First-principles data

| formula | case | method | remark | result |
|---|---|---|---|---|
| dissociation of an isolated TeO(OH)2 molecule into Te(OH)2 and O⁻ upon capture of a free electron | - | CCSD(T)//ωB97X-D3(BJ) | not checked against measurements | thermodynamic threshold energy at 0 K 2.83 eV |
| polar orthorhombic (Pca21) HfO2 with Ba on 6.25% of the cation sites and compensating vacancies on 3.12% of the O sites | stress-free, one quasi-random Hf30Ba2O62 cell | DFT-PBEsol | not checked against measurements | lattice parameter a 5.273 Å; b lattice parameter 5.016 Å; lattice parameter c 5.102 Å |
| gas-phase formation of Ti(SiH3)I3 and HI from TiI4 and SiH4 by silylation | - | ωB97M-V//ωB97X-D3(BJ) | - | Eckart tunneling coefficient of the highest-lying transition state at 100 °C 1.1; Eckart tunneling coefficient of the highest-lying transition state at 200 °C 1.1; Eckart tunneling coefficient of the highest-lying transition state at 300 °C 1.1; Eckart tunneling coefficient of the highest-lying transition state at 400 °C 1 |
| hafnon (HfSiO4) | H-H pair (H_i–H_i), charge -1, spin 1/2, about C2 symmetry, nucleus: O with 1 Si at 1.64 Å and 2 Hf at 2.12 to 2.31 Å, 1.98 Å from the atom with the most spin, mean of 2 alike | DFT-HSE06 | this charge is never the stable one; the sign means little, as η is near 1 | quadrupolar coupling constant χ of oxygen-17 -2.87 MHz; EFG asymmetry parameter η 0.92 |
| monoclinic P21/c HfO2 with 3.12% cation-site Be doping and 1.56% of O sites vacant for charge compensation | zero stress, one Hf31BeO63 special quasirandom structure (SQS) | r2SCAN+rVV10 | - | average Z*_Born(Be) 2.03 e; average Z*_Born(Hf) 5.11 e; average Z*_Born(O) -2.54 e |
| bare TiN(100) | C atom (bonded to 2 H and 2 C; 3.2 Å above the adsorbate-free surface's top heavy atom) of intact adsorbed butanal, coverage 0.86 per nm² | r2SCAN ΔSCF on r2SCAN+rVV10 geometries | its lab check passed, but had no case like this; the hole is probably overscreened in this small cell | C 1s core-level binding energy relative to EF (calibrated against one experimental peak) 285.19 eV |
| Ge | Y at a substitutional site, off-centre Y configuration, q = +1, n_def = 1 × 10^20 cm^-3, phonon–electron scattering omitted | HSE06 (partly with r2SCAN force constants) + T-matrix and Boltzmann transport | the same calculation in r2SCAN missed its lab check on dopants that give free carriers; from a small supercell, whose images affect the defect strongly; rough, as an atom is too loosely held to be harmonic | mean rate of pure mass-difference scattering of phonons by defects at 0.5 THz 0.00053 ns⁻¹; mean rate of pure mass-difference scattering of phonons by defects at 1 THz 0.0099 ns⁻¹; mean rate of pure mass-difference scattering of phonons by defects at 1.5 THz 0.074 ns⁻¹; mean rate of pure mass-difference scattering of phonons by defects at 2 THz 0.68 ns⁻¹; mean rate of pure mass-difference scattering of phonons by defects at 3 THz 1.5 ns⁻¹; mean rate of pure mass-difference scattering of phonons by defects at 4 THz 0.70 ns⁻¹ |
| a-In-Ga-O (cation ratio In:Ga = 2:1) | O atom (bonded to 1 In and 2 Ga; 3.04 Å from the defect) at an O vacancy holding one H (charge +1; as H on metal; the missing O was bonded to 2 In and 1 Ga; nearest metals In at 1.9 Å, In at 2.1 Å, Ga at 2.6 Å, Ga at 3.1 Å and Ga at 3.3 Å) | DFT-r2SCAN | not checked against measurements; a learned potential made the glass; without the cell's charged background, about 0.2 eV higher per unit of positive charge; with the core hole its sign may differ | initial-state O 1s binding energy relative to the average for oxygen in the defect-free film 0.06 eV; initial-state chemical shift of the O 1s XPS binding energy from the same atom's defect-free value -0.20 eV |